Calculated properties

At the derived from a calculation of effective masses (r2SCAN on HSE06+D3's structure, without spin-orbit coupling) level, SnSe (tin selenide) (space group Pnma) shows a r²SCAN mean in-plane hole mass of 0.12 mₑ.